First-principles data

Cr2F7 (Imma) | r²SCAN+U | mean net atomic charge of Cr from Bader analysis: 2.22 e | mean net atomic charge of F from Bader analysis: -0.63 e
Pu2BiNa3Te6 (C2/m) | r²SCAN+rVV10 | effective mass of holes in the b direction: 1.6 mₑ | effective hole mass along a direction tilted 9° from the normal to the a–b plane: 3.3 mₑ | hole band mass in a direction inclined at 9° to [100]: 4.8 mₑ
BiIn4Te2 (C2/m) | r²SCAN+rVV10 | bulk resistivity times mean free path along the axis where the product is largest: 63.8 ×10⁻¹⁶ Ω m²
NaCl-type CeP | r²SCAN+rVV10 | Bader volume averaged over Ce sites: 21.0 Å^3 | Bader volume averaged over P sites: 30.3 Å^3
Mn2Fe3Ga3 (Pmmm) | r2SCAN | elastic tensor component C11: 159 GPa | elastic tensor component C12: 115 GPa | elastic tensor component C13: 66.5 GPa | elastic tensor component C22: 146 GPa | elastic tensor component C23: 94.6 GPa | elastic tensor component C33: 173 GPa
RhSc3Na3O8 (R-3m) | r2SCAN | CBM effective mass: 3.60 mₑ
Pd2Ir3Y2B4 (Fmmm) | r2SCAN | cell volume per atom: 13.9 Å³ per atom
rock-salt AgBr (Fm-3m) | r2SCAN | elastic tensor component C11: 66.4 GPa | elastic tensor component C12: 35.0 GPa | elastic tensor component C44: 7.5 GPa [measured: C11 = 56.3 GPa (cubic, single crystal, 298 K), C12 = 33 GPa (single crystal, 293 K, ultrasonic), C44 = 7.2 GPa (bromyrite, single crystal, 299 K)]
CaMgPtGa (C2/m) | r2SCAN | real part of the relative permittivity at 633 nm: -7.9 | imaginary part of the dielectric constant at a wavelength of 633 nm: 12
VScAs (Pnma) | r2SCAN | bulk resistivity times mean free path along the axis where the product is largest: 44.7 ×10⁻¹⁶ Ω m²
Y5Sb4Se (Immm) | r²SCAN+rVV10 | bulk resistivity times mean free path along the axis where the product is largest: 40.1 ×10⁻¹⁶ Ω m²
InZr4Si (P4/mcc) | r2SCAN | L*: 77 | CIE a*: 0.00 | b* value: 7 | C*: 7